{"compound": "monoclinic Cs2Cd2O3", "space_group": "P21/m", "method": "r²SCAN+rVV10", "magnetic moment per atom [μ_B/atom]": 0.0}
{"compound": "tetragonal ThPtInGe2", "space_group": "I4mm", "system": "(110)-oriented surface", "method": "r²SCAN+rVV10", "work function [eV]": 4.3}